DFT results

| Compound | Space group | Case | Method | Vacuum work function [eV] |
|---|---|---|---|---|
| B3Fe5(101) surface | I4/mcm | terminated by a half layer of B over Fe, B and Fe | r2SCAN | 4.59 |
| SSb4Y5(110) surface | I4/m | terminated by YSb over Sb | r2SCAN+rVV10 | 3.90 |
| B2Co9Si4(001) surface | I-42m | terminated by 2 Si over 8 Co | r2SCAN | 4.74 |
| ErCoSi | Pnma | (001) surface, ending in Er over Si | r2SCAN | 2.89 |
| MgPdSm(0001) surface | P-62m | terminated by Sm3Pd over Mg3Pd2 | r2SCAN | 3.05 |
| B20 MnSi(100) surface | P213 | terminated by MnSi over MnSi | r2SCAN | 4.38 |
| cubic Laves phase LaAl2 | Fd-3m | (100) surface, ending in half a plane of La over 2 Al | r2SCAN | 2.85 |
| Cr6DyGe6(010) surface | Amm2 | terminated by DyCr2Ge2 over 2 Ge | r2SCAN | 3.94 |